Calculated properties

Task: estimate the r²SCAN with spin-orbit coupling result for PdAsPo (No. 198).
Answer: r2SCAN mean spin splitting at EF 94 meV

Q: What does symmetry alone (an inversion centre) give for Li2IrSi3 (No. 194)?
A: The r2SCAN mean spin splitting at EF is 0.000 meV.

Q: What does r²SCAN with spin-orbit coupling give for Li3Ir2Sn3 (No. 160)?
A: The r2SCAN mean spin splitting at EF is 95 meV.

Task: estimate the r²SCAN with spin-orbit coupling result for BaAgPb3 (No. 107).
Answer: r2SCAN mean spin splitting at EF 189 meV

Q: What does r²SCAN with spin-orbit coupling give for Au3HgBi2 (No. 187)?
A: The r2SCAN mean spin splitting at EF is 101 meV.

Q: What does r²SCAN with spin-orbit coupling give for BaPdSb (No. 198)?
A: The r2SCAN mean spin splitting at EF is 32 meV.

Task: estimate the r²SCAN with spin-orbit coupling result for ordered ZrTe2.5S0.5 (No. 6).
Answer: r2SCAN mean spin splitting at EF 73 meV

Q: What does r²SCAN with spin-orbit coupling give for KAgPb3 (No. 107)?
A: The r2SCAN mean spin splitting at EF is 236 meV.

Task: estimate the r²SCAN with spin-orbit coupling result for LaOsGe3 (No. 107).
Answer: r2SCAN mean spin splitting at EF 153 meV

Task: estimate the r²SCAN with spin-orbit coupling result for SrAgPb (No. 187).
Answer: r2SCAN mean spin splitting at EF 117 meV

Task: estimate the r²SCAN with spin-orbit coupling result for ordered IrTeI0.5Br0.5 (No. 25).
Answer: r2SCAN mean spin splitting at EF 32 meV

Q: What does r²SCAN with spin-orbit coupling give for YRh6As4 (No. 187)?
A: The r2SCAN mean spin splitting at EF is 26 meV.